Calculated properties

1. tetragonal CrRh (P4/mmm), (110) surface plane, film thickness 5.5 Å: PBEsol (remark: doubtful) DOS near EF (about ±0.2 eV) 1.571 states/eV per atom, near-EF spin polarization 1.55 %, largest on-site spin moment 2.457 μB
2. monoclinic Sc4BBrCl4 (C2/m), (010) surface plane, film thickness 7.1 Å: PBEsol DOS near EF (about ±0.2 eV) 0.610 states/eV per atom
3. tetragonal LaInO (P4/nmm), (100) surface plane, film thickness 10.1 Å: BLYP DOS near EF (about ±0.2 eV) 0.269 states/eV per atom
4. hexagonal PdAg3 (P6_3/mmc), (0001) surface plane, film thickness 11.6 Å: HISS (remark: doubtful) DOS near EF (about ±0.2 eV) 0.221 states/eV per atom
5. monoclinic ordered Hf0.5Ti0.5SSe (C2/m): LDA DOS near EF (about ±0.2 eV) 0.133 states/eV per atom
6. Ca2LaAu2, (101) film, about 8 Å thick (on the ordered crystal's own axes): PBEsol DOS near EF (about ±0.2 eV) 0.928 states/eV per atom
7. Ta2W3, (001)-oriented slab, parent-cubic {100} orientation, with a thickness of about 8 Å: LDA+SOC DOS near EF (about ±0.2 eV) 1.168 states/eV per atom
8. hexagonal ScAl2 (P6_3/mmc), (10-10) surface plane, film thickness 9.2 Å: MVS DOS near EF (about ±0.2 eV) 0.653 states/eV per atom